Relaxed structures from a DFT study of OH adsorbed on Al-terminated NiAl(100)

They can include metastable forms and reference structures, such as a clean host or a free molecule. Learned potentials proposed many of the starting structures, and made any amorphous part.

A slab (Al48HNi36O), relaxed in rev-vdW-DF2 with the first 48 atoms held:
86
Lattice="10.3862 0 0 -3.9947 9.5872 0 0 0 25" pbc="T T F"
Al 1.997 0.4 6
Al 5.992 1.198 6
Al -0.399 1.997 6
Al 3.595 2.796 6
Al 7.59 3.595 6
Al 1.198 4.394 6
Al 5.193 5.193 6
Al -1.198 5.992 6
Al 2.796 6.791 6
Al 6.791 7.59 6
Al 0.399 8.389 6
Al 4.394 9.188 6
Ni 0 0 7.44
Ni 3.995 0.799 7.44
Ni 7.989 1.598 7.44
Ni 1.598 2.397 7.44
Ni 5.593 3.196 7.44
Ni -0.799 3.995 7.44
Ni 3.196 4.794 7.44
Ni 7.19 5.593 7.44
Ni 0.799 6.392 7.44
Ni 4.794 7.19 7.44
Ni -1.598 7.989 7.44
Ni 2.397 8.788 7.44
Al 1.997 0.4 8.881
Al 5.992 1.198 8.881
Al -0.399 1.997 8.881
Al 3.595 2.796 8.881
Al 7.59 3.595 8.881
Al 1.198 4.394 8.881
Al 5.193 5.193 8.881
Al -1.198 5.992 8.881
Al 2.796 6.791 8.881
Al 6.791 7.59 8.881
Al 0.399 8.389 8.881
Al 4.394 9.188 8.881
Ni 0 0 10.321
Ni 3.995 0.799 10.321
Ni 7.989 1.598 10.321
Ni 1.598 2.397 10.321
Ni 5.593 3.196 10.321
Ni -0.799 3.995 10.321
Ni 3.196 4.794 10.321
Ni 7.19 5.593 10.321
Ni 0.799 6.392 10.321
Ni 4.794 7.19 10.321
Ni -1.598 7.989 10.321
Ni 2.397 8.788 10.321
Al 1.984 0.372 11.791
Al 5.984 1.239 11.778
Al -0.387 1.955 11.775
Al 3.616 2.819 11.791
Al 7.597 3.579 11.773
Al 1.242 4.399 11.775
Al 5.183 5.187 11.761
Al -1.18 5.992 11.774
Al 2.775 6.793 11.775
Al 6.793 7.602 11.761
Al 0.359 8.38 11.778
Al 4.384 9.207 11.775
Ni -0.727 3.947 13.148
Ni 7.184 5.597 13.139
Ni 3.968 0.817 13.243
Ni 1.64 2.369 13.231
Ni 4.792 7.191 13.178
Ni 2.316 8.842 13.174
Ni 7.995 1.612 13.31
Ni 0.788 6.381 13.31
Ni 5.639 3.283 13.359
Ni 3.246 4.851 13.359
Ni -1.661 7.913 13.359
Ni 6.357 9.519 13.358
Al 1.992 0.382 14.637
Al 5.971 1.221 14.613
Al -0.365 1.992 14.613
Al 3.609 2.808 14.637
Al 7.687 3.641 14.636
Al 1.217 4.364 14.613
Al -1.203 5.885 14.636
Al 2.788 6.885 14.609
Al 0.37 8.399 14.613
Al 4.304 9.16 14.609
Al 5.236 5.276 14.67
Al 6.731 7.519 14.67
O 5.99 6.393 16.047
H 6.667 5.941 16.596

A slab (Al48HNi36O), relaxed in rev-vdW-DF2 with the first 48 atoms held:
86
Lattice="10.3862 0 0 -3.9947 9.5872 0 0 0 25" pbc="T T F"
Al 1.997 0.4 6
Al 5.992 1.198 6
Al -0.399 1.997 6
Al 3.595 2.796 6
Al 7.59 3.595 6
Al 1.198 4.394 6
Al 5.193 5.193 6
Al -1.198 5.992 6
Al 2.796 6.791 6
Al 6.791 7.59 6
Al 0.399 8.389 6
Al 4.394 9.188 6
Ni 0 0 7.44
Ni 3.995 0.799 7.44
Ni 7.989 1.598 7.44
Ni 1.598 2.397 7.44
Ni 5.593 3.196 7.44
Ni -0.799 3.995 7.44
Ni 3.196 4.794 7.44
Ni 7.19 5.593 7.44
Ni 0.799 6.392 7.44
Ni 4.794 7.19 7.44
Ni -1.598 7.989 7.44
Ni 2.397 8.788 7.44
Al 1.997 0.4 8.881
Al 5.992 1.198 8.881
Al -0.399 1.997 8.881
Al 3.595 2.796 8.881
Al 7.59 3.595 8.881
Al 1.198 4.394 8.881
Al 5.193 5.193 8.881
Al -1.198 5.992 8.881
Al 2.796 6.791 8.881
Al 6.791 7.59 8.881
Al 0.399 8.389 8.881
Al 4.394 9.188 8.881
Ni 0 0 10.321
Ni 3.995 0.799 10.321
Ni 7.989 1.598 10.321
Ni 1.598 2.397 10.321
Ni 5.593 3.196 10.321
Ni -0.799 3.995 10.321
Ni 3.196 4.794 10.321
Ni 7.19 5.593 10.321
Ni 0.799 6.392 10.321
Ni 4.794 7.19 10.321
Ni -1.598 7.989 10.321
Ni 2.397 8.788 10.321
Al 1.994 0.401 11.789
Al 6.013 1.209 11.775
Al -0.399 1.997 11.783
Al 3.579 2.787 11.778
Al 7.589 3.598 11.784
Al 1.189 4.381 11.771
Al 5.199 5.187 11.766
Al -1.202 5.973 11.776
Al 2.797 6.786 11.752
Al 6.791 7.616 11.78
Al 0.392 8.39 11.758
Al 4.407 9.203 11.776
Ni 4.047 0.787 13.245
Ni 3.197 4.799 13.222
Ni 0.808 6.398 13.212
Ni 4.781 7.187 13.21
Ni 2.393 8.768 13.199
Ni 8.043 1.617 13.316
Ni 1.541 2.391 13.32
Ni 5.548 3.194 13.274
Ni -0.789 3.942 13.331
Ni 7.168 5.639 13.261
Ni -1.58 7.957 13.253
Ni -0.01 0.067 13.351
Al 2.061 0.372 14.601
Al 6.031 1.186 14.614
Al 3.56 2.782 14.617
Al 7.541 3.633 14.589
Al 1.226 4.441 14.596
Al 5.17 5.211 14.618
Al -1.187 5.969 14.611
Al 2.796 6.792 14.618
Al 6.776 7.625 14.622
Al 0.422 8.373 14.615
Al 4.353 9.144 14.604
Al -0.403 2.008 14.807
O -0.452 2.265 16.533
H -0.407 1.536 17.167
